Calculated properties

| Crystal | Space group | Functional | Result |
|---|---|---|---|
| Ba2SiP4 | Pnma | r2SCAN+rVV10 | average Bader charge of Ba 1.38 e; average Bader charge of Si 2.02 e; average Bader charge of P -1.20 e |
| FePuF6 | P-1 | r2SCAN+U | average Bader charge of Fe 2.14 e; average Bader charge of Pu 2.41 e; average Bader charge of F -0.76 e |
| Cs4ZnBi2 | C2221 | r2SCAN+rVV10 | average Bader charge of Cs 0.68 e; average Bader charge of Zn -0.12 e; average Bader charge of Bi -1.30 e |
| BaPd2Au | R-3m | r2SCAN | average Bader charge of Ba 1.26 e; average Bader charge of Pd -0.39 e; average Bader charge of Au -0.48 e |
| K2MnF5·H2O | P2_1/m | r2SCAN+U | average Bader charge of K 0.90 e; average Bader charge of Mn 2.03 e; average Bader charge of O -1.26 e; average Bader charge of H 0.63 e; average Bader charge of F -0.77 e |
| Ca2Ag2Zn | P4/mbm | r2SCAN | average Bader charge of Ca 1.36 e; average Bader charge of Ag -1.11 e; average Bader charge of Zn -0.48 e |
| Mo12CoSi3 | Pmmm | r2SCAN | average Bader charge of Mo 0.20 e; average Bader charge of Co -0.44 e; average Bader charge of Si -0.64 e |
| Rb2NaNbTe4 | I-42m | r2SCAN+rVV10 | average Bader charge of Rb 0.79 e; average Bader charge of Na 0.85 e; average Bader charge of Nb 1.38 e; average Bader charge of Te -0.95 e |